Simulation summary

r²SCAN+rVV10//rev-vdW-DF2 run on CH2NH* → CH2N* + H* on the Al-terminated D0₂₃ ZrAl3(110) surface (remark: not checked against measurements) finished: energy of reaction with all species adsorbed separately = -0.47 eV
r²SCAN+rVV10 run on amorphous SiO_x network with stoichiometry x = 1.5 (represented by Si44O66), reaction Si-Si + H2 → Si-H + H-Si of one molecule with one Si-Si bond, representative site, Si–Si bond 2.34 Å, attacked Si bound to 2 O and 2 Si, leaving Si bound to 4 Si at 96°, 97° and 104° to the bond (remark: this method missed its lab check on reaction energies; the glass is a bond-switching model) finished: net reaction energy E_rxn (reference: molecule in vacuum and empty glass matrix, negative values favorable) = 0.51 eV
r²SCAN+rVV10//rev-vdW-DF2 run on surface step NH* + O* → OH* + N* over Hf/N-terminated HfN(100) (remark: not checked against measurements) finished: energy of reaction with all species adsorbed separately = 0.80 eV
r²SCAN+rVV10 run on Ge(110) capped by a monolayer of F, one on each topmost Ge, etch step (*Ge)(*GeF)2GeF + F(g) → (*Ge)(*GeF)GeF2 + *GeF• (F• breaking the Ge-Ge chain bond), periodic surface cell, 1.36 nm² in area (remark: not checked against measurements) finished: reaction energy referenced to the separated reactants = -2.66 eV
rev-vdW-DF2 run on CHCCCHCCHO(a) → CHCCCHCCO(a) + H(a) on the Ir(100) facet (remark: not checked against measurements) finished: energy of reaction with all species adsorbed separately = -0.10 eV
optB88-vdW//rev-vdW-DF2 run on the reaction SiBrCH3* → CH3* + SiBr* on W(110) (remark: not checked against measurements) finished: energy of reaction with all species adsorbed separately = -3.10 eV
optB88-vdW//rev-vdW-DF2 run on the reaction Pt(CH2)(CH3)(CO)2* → Pt(CH3)(CO)2* + CH2* on Pt(111) (remark: this method puts whole depositions too far uphill; a bond is so stretched that an adsorbate may be little more than its pieces; a ligand is bound by another atom than usual) finished: energy of reaction with all species adsorbed separately = 0.16 eV
RPBE//rev-vdW-DF2 run on reaction Al(CH3)* → Al* + CH3* on Al/Rh-terminated RhAl(110) precovered with 5.9 Al(CH3) per nm², slab area 1.01 × 10⁻¹⁴ cm² per cell (remark: this method puts whole depositions too far uphill; the layer rearranges into a higher form than its reference, and a lower one may exist) finished: energy of reaction with all species adsorbed separately = 1.90 eV